* [VO(H3SiO4)(OH)(H2O)3]⁺ in aqueous solution, distorted octahedral, singlet, ligand bound by 1 O, protonated at O ×3; ligand, in any protonation state: silicate: B3LYP-D4/C-PCM with no outer waters bond length from V to the ligand's O 1.792 Å, bond length from V to oxo 1.566 Å, bond length from V to hydroxide 1.774 Å, shortest bond length from V to water 2.108 Å, longest bond length from V to water 2.342 Å